- zinc-blende cadmium(II) telluride, Te$_\text{Cd}$ defect, charge state +2: r2SCAN meta-GGA (remark: such values missed their lab check, which had only other elements) initial-state Te 3d core-level shift ΔE$_B$ with respect to the perfect crystal for the atom at 0.0 Å from the defect centre 3.12 eV, mean Te 3d BE shift vs. defect-free bulk in the initial-state approximation (3 atoms 3.0 Å from the defect centre, lower-valued of 2 groups at this distance) 1.18 eV, Te 3d BE(defective) − BE(pristine), initial state only, single atom, higher-valued of 2 kinds of site at 3.0 Å from the defect centre 1.24 eV, mean initial-state Cd 3d binding energy shift of 10 atoms at 4.7 Å from the defect centre, relative to the pristine crystal 0.57 eV, initial-state Cd 3d core-level shift ΔE$_B$ with respect to the perfect crystal for the atom at 4.8 Å from the defect centre 0.57 eV